Computed values

AlCsTe2 in C2/c, selenium-on-tellurium substitution (Se_Te), substitution level 1/24; r²SCAN+D3(BJ) (remark: doubtful: it includes the strain energy of another functional's geometry); substitution energy E_sub -0.7 eV
tetragonal copper cadmium germanium selenide; HSEsol+SOC; theoretical HOMO-LUMO energy gap ΔEHL 0.836 eV
SnAgNb4C2 in P-6m2; DFT-PBEsol; theoretical Eg 0.0 eV
ZrTe (zirconium monotelluride) in P4/nmm, 2D slab, 3-layer slab; HSE06+D3(BJ); theoretical Eg 0.0 eV
(110) Zr2Lu2O7 surface in C2/m, film 10.9 angstroms in thickness; DFT-PBEsol; VBM depth below vacuum 6.6 eV
AgYCaSrSe4 in P2/m; DFT-PBEsol; longitudinal sound speed in the polycrystalline material 4.212 km s⁻¹; transverse acoustic velocity vT in polycrystalline form 2.246 km s⁻¹; Debye temperature from elastic constants 254.3 K
Zr4CN in I41md; DFT-PBEsol; E_f -1.0 eV per atom
InAgGeSe4 in I-4, neutral indium vacancy (V_In), 35-atom simulation cell; DFT (LDA); total spin moment per cell 0.999 Bohr magnetons; maximum local spin moment 0.237 Bohr magnetons
V2MgO4 in I41/amd, platinum-on-vanadium substitution (Pt_V), substitution level 1/8; DFT-r2SCAN (remark: doubtful: the reference from which the result counts may be unsound); substitution energy E_sub 6.2 eV
(110) Co2TiGe surface in Fm-3m, film 8.2 angstroms in thickness; DFT-PBEsol; net magnetic moment μ 0.1 μB/atom
CoLaAs2 in P4/nmm, neutral cobalt vacancy (V_Co), 32-atom supercell, elemental reference states; DFT-PBEsol; defect formation enthalpy ΔHf 0.8 eV
W3NbS4Te4 in Pm; optB88-vdW; density of states within about 0.4 eV of the Fermi energy 0.401 states/eV per atom